Q: What does hybrid DFT (HSE06) give for the point defect Zn_i in ordered AlSb0.75As0.25 [P-43m] (an ordered alloy) (remark: a charge may not be stable; a lower state may be missing; spin-orbit coupling matters here, and is left out; this method missed its lab check)?
A: The transition level above valence band (+2/+1) is 0.20 eV and the transition level below conduction band (+2/+1) is 1.22 eV.

Task: estimate the DD-RSH-CAM result for the point defect Zr_C in Si2CN4 (silicon carbodiimide nitride) [Aea2] (remark: less sure for a partly filled d or f shell).
Answer: transition level above valence band (+1/0) 2.61 eV and transition level below conduction band (+1/0) 4.85 eV

Task: estimate the r²SCAN with HSE06 band edges result for substitutional Au on the Te site in paratellurite (tellurium dioxide) (remark: spin-orbit coupling matters here, and is left out; less sure for a partly filled d or f shell; an unsure finite-size correction; the carriers may be the host's own; a charge may not be stable; the host's gap may be too narrow).
Answer: transition level above valence band (-3/-5) 3.71 eV and transition level below conduction band (-3/-5) 0.46 eV

Task: estimate the hybrid DFT (HSE06) result for V_Si-F_i in 4H-silicon carbide [P63mc] (in its lowest form at each charge) (remark: the spin is unsure; its two charges lie on unlike sites or axes; not checked against measurements).
Answer: transition level above valence band (-1/-2) 2.58 eV, pressure coefficient of the transition level's height above the valence band (-1/-2) 11 meV/GPa and pressure coefficient of the transition level's depth below the conduction band (-1/-2) -9 meV/GPa

Q: What does hybrid DFT (HSE06) give for Ag on B's site in cubic BAs [F-43m] (remark: less sure for a partly filled d or f shell)?
A: The transition level above valence band (+1/0) is 0.35 eV, the transition level below conduction band (+1/0) is 1.48 eV, the transition level above valence band (0/-1) is 0.83 eV, the transition level below conduction band (0/-1) is 1.00 eV, the transition level above valence band (-1/-2) is 1.43 eV and the transition level below conduction band (-1/-2) is 0.39 eV.

Q: What does DD-r²SCAN give for Ge_Si-P_Si in β-silicon nitride [P63/m] (net spin 1 μB at charge 0 and 0 μB at charge -1, in a metastable form at charge 0) (remark: one charge is never the lowest (negative U); it has rearranged away from the named sites)?
A: The transition level above valence band (0/-1) is 3.47 eV and the transition level below conduction band (0/-1) is 3.48 eV.

Q: What does DD-RSH-CAM give for interstitial Cr in wurtzite BeO [P63mc] (remark: a lower state may be missing; less sure for a partly filled d or f shell; the host's gap may be too wide; the guest may have taken a host atom's site; this method missed its lab check)?
A: The transition level above valence band (+1/-1) is 8.06 eV, the transition level below conduction band (+1/-1) is 3.60 eV, the transition level above valence band (-1/-3) is 10.15 eV and the transition level below conduction band (-1/-3) is 1.51 eV.

Q: What does DFT (r2SCAN) give for the point defect Os_Ga in GaN (gallium nitride) (in its lowest form at each charge) (remark: not checked against measurements)?
A: The transition level above valence band (+2/+1) is 0.62 eV, the pressure coefficient of the transition level's height above the valence band (+2/+1) is -9 meV/GPa and the pressure coefficient of the transition level's depth below the conduction band (+2/+1) is 45 meV/GPa.

Task: estimate the DFT (r2SCAN) result for the point defect As_N in AlN (aluminum nitride) (net spin 2 μB at charge +2 and 1 μB at charge +1) (remark: the spin is unsure; this method missed its lab check).
Answer: transition level above valence band (+2/+1) 0.16 eV and transition level below conduction band (+2/+1) 4.75 eV

Q: What does r²SCAN with HSE06 band edges give for the point defect K_Ga in ordered Ga0.75Al0.25P [P-43m] (an ordered alloy)?
A: The transition level above valence band (+1/0) is 0.33 eV, the transition level below conduction band (+1/0) is 1.95 eV, the transition level above valence band (0/-1) is 0.86 eV, the transition level below conduction band (0/-1) is 1.43 eV, the transition level above valence band (-1/-2) is 1.29 eV and the transition level below conduction band (-1/-2) is 1.00 eV.

Q: What does hybrid DFT (HSE06) give for (CH)_Se defect in isolated 1L 1T-HfSe2 (remark: a shallow level, mostly set by the cell's size; depends on the cell's size; such values missed their lab check)?
A: The transition level above valence band (0/-1) is 0.21 eV, the transition level below conduction band (0/-1) is 1.15 eV and the transition level relative to the vacuum level (0/-1) is -5.93 eV.

Q: What does HISS give for Cr on Ti's site in anatase TiO2 [I41/amd] (net spin 1 μB at charge +1 and 2 μB at charge 0) (remark: this method missed its lab check)?
A: The transition level above valence band (+1/0) is 1.27 eV and the transition level below conduction band (+1/0) is 3.20 eV.